Simulation summary

Formula & Space group & System & Method & Result & experiment \\
\hline
LiIrS2O8 & C2/m & - & r²SCAN & volume per atom 11 Å³/atom & - \\
anti-CdI2-type Ti2O & - & - & phonons alone in PBEsol, at 300 K & electron MFP at 300 K 7.1 nm & - \\
CaAgAl2 intermetallic & R-3m & wavelength: 350, thickness: 10 & GGA-PBEsol & minimum principal-axis plasma energy ħω_p,min 3.83 eV; intermediate principal plasma energy normalized to the largest 1; reflectance at 350 nm 55 %; quasi-static Q_LSPR (−ε1/ε2) at 350 nm 0.48; CIE L* 82; red–green coordinate a* 1 & - \\
WO3 (tungsten oxide) & R3 & - & r²SCAN & total (electronic + ionic) dielectric constant 32 & WO3 (P21/c): static permittivity = 300 \\
SbAsO4 & Pnma & - & HSE & high-frequency dielectric constant 3.27; frequency of the softest optical mode at the Brillouin-zone center 39 cm^-1; top of the phonon spectrum at Γ with the LO–TO correction applied 947 cm^-1 & - \\
PtCuB (platinum copper boride) & Fdd2 & - & r²SCAN & volume per atom 12 Å³/atom & - \\
SnBaSb2Te5 & P3m1 & - & HSE06 with spin-orbit coupling & HSE06 Rashba coefficient αR at the VBM 2.43 eV Å; overall single-axis fraction of the CBM spin texture (HSE06) 50 %; difference between the minimum direct gap and the fundamental gap (HSE06+SOC) 0.00 eV; overall single-axis fraction of the VBM spin texture (HSE06) 50 %; valley splitting at the valence band maximum (HSE06) 0.000 meV & - \\
Pt2SnSb & P-6m2 & - & r²SCAN & intrinsic resistivity at 300 K 15 μΩ-cm & - \\
CaIrZnH6 (calcium iridium zinc hydride) & F-43m & - & r²SCAN & highest Γ-point phonon frequency without LO–TO splitting 1913 cm^-1; minimum optical vibrational frequency -24 cm^-1 & - \\
BaSrTi2O6 (barium strontium titanium oxide) & P63/mmc & - & r²SCAN & electronic part of the relative permittivity at the r²SCAN level 5.03 & Ba0.5Sr0.5TiO3 (alloy, Pm-3m): electronic permittivity = 5.43 (298 K, square of refractive index, film deposited at 25% OMR, refractive index squared) \\
perovskite MgGeO3 & Pnma & - & r²SCAN & electronic part of the relative permittivity at the r²SCAN level 3.71 & - \\
AlK3As2O6 & P-3m1 & - & r²SCAN & highest Γ-point phonon frequency without LO–TO splitting 852 cm^-1; position of the strongest Raman peak between 120 and 400 cm⁻¹ 385 cm^-1; Raman scattering efficiency of the strongest peak in the 120–400 cm⁻¹ range 61.6 10⁻⁹ per cm and steradian; Raman efficiency summed over all non-longitudinal modes between 120 and 400 cm⁻¹ 114.0 10⁻⁹ per cm and steradian; peak area of the strongest Raman mode in the 120–400 cm⁻¹ region normalized to the area of the entire spectrum 22 % & - \\
TlInCl2 & Fm-3m & - & r²SCAN+rVV10 & volume per atom 27 Å³/atom & - \\
NaLiWO4 (sodium lithium tungsten oxide) & Cmcm & - & r²SCAN & heat of formation -2.3 eV atom⁻¹ & - \\
Zr3Si2 & P4/mbm & - & r²SCAN & solar absorptivity of a planar surface 47 %; quasi-static Q_LSPR (−ε1/ε2) at 633 nm 0.00; reflectance at 633 nm 51 %; variation of reflectance R with polarisation at 633 nm 2 points; intermediate principal plasma energy normalized to the largest 0.88 & - \\
beta-PtO2 & Pnnm & temperature: 300, grain: 20, mass of: Pt, mass: 72.6 & Boltzmann equation in r²SCAN, with Pt's mass set to 72.6 & off-diagonal share of the phonon thermal conductivity at 300 K from r2SCAN Boltzmann transport with one atomic species assigned a different mass 0.0 %; Γ_4ph/Γ_total of heat-carrying phonons at 300 K (r2SCAN, BTE, mass of one element changed) 2 %; phonon mean free path at 50% cumulative lattice thermal conductivity at 300 K (BTE, r2SCAN, one element's mass changed) 93.6 nm; orientationally averaged lattice thermal conductivity κ_lat with boundary scattering in 20 nm grains and the mass of one element changed (r²SCAN-BTE, T = 300 K) 19.81 W/m·K & - \\